Calculations on Mn$_{4}$Ga$_{5}$Sn (P4/m) with DFT (PBE) yield an average volume per atom of 15.3 A^3/atom.

With DFT (PBE), we obtain for bcc Fe (Im-3m) a net magnetic moment μ of 2.17 μB/atom. As measured, Fe (Im-3m) has a saturation moment per atom of 2.2 μB (bulk).

Calculations on a sheet of HfTiS4 with DFT (r2SCAN) (remark: doubtful) yield a CBM effective mass of 0.46 m₀.

Calculations on BaEuSi4 (P-3m1) with DFT (PBE) (remark: without LO-TO splitting) yield a highest-frequency Γ mode without LO–TO splitting of 407 cm^-1.